MgMoN2 (space group P63/mmc) was studied in r²SCAN+rVV10, where its density equals 6.42 g/cm³, its energy above competing phases equals -239 meV/atom and its cohesive energy equals 5.48 eV/atom. Within r²SCAN+D4, BiSbO2S (space group P-1) is found to have a volume of 19.4 Å³/atom. IrLaO3 (space group No. 62) was studied in HSE, where its calculated band gap equals 2.34 eV. Ir2BaB2 (space group No. 139) was studied in r²SCAN, where its energy of formation equals -0.60 eV/atom. Within HSE, Sn6AlBiO16 (space group No. 12) is found to have a calculated band gap of 2.07 eV. AlNi5P (space group No. 123) was studied in r²SCAN, where its shear modulus equals 104 GPa and its Young's modulus equals 267 GPa. RhCr2O6 (211) (space group No. 136) was studied in r²SCAN, where its surface energy equals 1.27 J/m2. GeSO6Se (space group No. 198) was studied in r²SCAN+rVV10, where its energy of formation equals -1.26 eV/atom. Within HSE, ordered Mg0.5Cd0.5S (space group No. 122) is found to have a calculated least direct gap of 3.27 eV and a calculated band gap with spin-orbit coupling of 3.25 eV. Within r²SCAN, Pt5Ni21Ta5Te10 (space group No. 79) is found to have an energy of formation of -0.35 eV/atom. Ta4TiAlLa4CsO20 (space group No. 2) was studied in r²SCAN, where its density equals 6.35 g/cm³, its energy above competing phases equals 55 meV/atom and its cohesive energy equals 7.02 eV/atom. CdCaSe2 (space group No. 166) was studied in r²SCAN+rVV10, where its volume equals 24.2 Å³/atom. Within r²SCAN, Ba7O5(O2)2 (space group P-1) is found to have a density of 5.81 g/cm³ and a cohesive energy of 4.99 eV/atom. Within r²SCANh, ReNb7Ta7IrO40 (space group No. 8) is found to have a volume of 17.7 Å³/atom. cubic Sn2K2O3 was studied in evGW0 from r²SCAN, where its least direct gap by evGW0 equals 2.66 eV. AlZnAgTe3 (space group No. 20) was studied in derived from a search for surface states (r²SCAN+rVV10) (remark: may differ on a face or cut of like energy), where its share of the crystal's semilocal gap that the face keeps equals 100 %.